DFT results

non-crystalline Si15Te50S35
functional: r2SCAN+rVV10
remark: a learned potential made the glass; the alloy has partly unmixed; this method failed its lab check; its conductivities tend to be low
vibrational thermal conductivity at 100 K in the Allen–Feldman model: 0.120 W/m·K
vibrational thermal conductivity at 150 K in the Allen–Feldman model: 0.129 W/m·K
vibrational thermal conductivity at 200 K in the Allen–Feldman model: 0.133 W/m·K
vibrational thermal conductivity at 250 K in the Allen–Feldman model: 0.136 W/m·K
vibrational thermal conductivity at 400 K in the Allen–Feldman model: 0.140 W/m·K
vibrational thermal conductivity at 500 K in the Allen–Feldman model: 0.141 W/m·K

non-crystalline Si0.77Y0.23O1.442N0.295
functional: r2SCAN+rVV10
remark: a learned potential made the glass; this method failed its lab check; its conductivities tend to be low
vibrational thermal conductivity at 100 K in the Allen–Feldman model: 0.395 W/m·K
vibrational thermal conductivity at 150 K in the Allen–Feldman model: 0.553 W/m·K
vibrational thermal conductivity at 200 K in the Allen–Feldman model: 0.666 W/m·K
vibrational thermal conductivity at 250 K in the Allen–Feldman model: 0.749 W/m·K
vibrational thermal conductivity at 400 K in the Allen–Feldman model: 0.899 W/m·K
vibrational thermal conductivity at 500 K in the Allen–Feldman model: 0.954 W/m·K